cubic Li2WO4 (No. 227), +1.2% biaxial strain in the (001) plane by optB88-vdW => E_strained − E_unstrained 0.929 meV per atom, ⟨σ∥⟩ (tension positive) 1.191 GPa
HfSn2S3Se3, 2D form by HSEsol => calculated Eg 1.2 eV